DFT results

Calculations on V_O in a-In-Ga-O (In:Ga = 2:1) (sample #6, 180 atoms) with DD-PBE0 + transition-state theory with r²SCAN prefactors (remark: a learned potential made the glass; not checked against measurements; corrected for the glass's own relaxation) yield a log10 of the defect's diffusivity in cm²/s (charge +2, at 100 °C) of -22.9, a log10 of the defect's diffusivity in cm²/s (charge +2, at 200 °C) of -18.3, a log10 of the defect's diffusivity in cm²/s (charge +2, at 300 °C) of -15.3 and a log10 of the defect's diffusivity in cm²/s (charge +2, at 400 °C) of -13.2.